DFT results

When CH3C(CH2)C(CH2)(CH3)O(ads) on Ru(0001) is calculated with rev-vdW-DF2, the shortest bond from adsorbate C to surface Ru is 2.14 Å, the shortest bond from adsorbate O to surface Ru is 1.96 Å, the longest C-C bond length within the adsorbate is 1.55 Å and the C-O bond length within the adsorbate is 1.42 Å.